Simulation summary

formula & space group & system & functional & remark & result \\
\hline
Cu2Ge0.467Sn0.533Te3 & Imm2, No. 44 & random alloy & r2SCAN+rVV10 & - & volume per atom 27 A^3/atom \\
C7H6Cl2N4 & P21/c, No. 14 & self-trapped electron & r2SCAN+rVV10 & the carrier may be free & self-trapping energy 0.05 eV \\
Mg2(SeO3)F2 & Pnma, No. 62 & interstitial Mg (Mg_i) & r2SCAN with HSE06 band edges & further charges may be stable & trap level E_t − E_v (2+/1+) 3.49 eV; trap depth E_c − E_t (2+/1+) 3.31 eV; trap level E_t − E_v (1+/0) 3.55 eV; trap depth E_c − E_t (1+/0) 3.26 eV \\
KF & - & neutral F vacancy (V_F), rock-salt, q=0, unpaired electrons: 1 & CCSD(T) embedded in RPA+ & not checked against measurements & defect formation energy (reference: ½ F2, isolated molecule) 6.77 eV \\